r²SCAN run on Li5Fe4O8 in P1 finished: ΔHf = -1.84 eV/atom
r²SCAN+U run on NaMn4O8 in P2 finished: ΔHf = -1.92 eV/atom
r²SCAN run on NaPbFe2O6 in P312 finished: ΔHf = -1.33 eV/atom
GGA-PBE run on Li4Al3F13 in P-43m finished: ΔHf = -3.23 eV/atom
r²SCAN+rVV10 run on YCoTe in F-43m finished: ΔHf = -0.73 eV/atom
GGA-PBE run on CsCl-type TlF in Pm-3m finished: ΔHf = -1.61 eV/atom; vs experimental value: TlF (Pbcm): formation enthalpy = -324.7 kJ/mol (298 K)
r²SCAN+U run on BaSr3NiO5 in R3m finished: ΔHf = -2.50 eV/atom
r²SCAN run on Yb2Pt3 in Cmce finished: ΔHf = -1.12 eV/atom